DFT results

When interstitial B in Ta (P42/mnm) (most stable site, B next to 7 Ta) is calculated with r2SCAN meta-GGA, the nearest B–Ta separation is 2.10 Å and the shortest distance from B to any Ta site of the undistorted host lattice is 1.65 Å.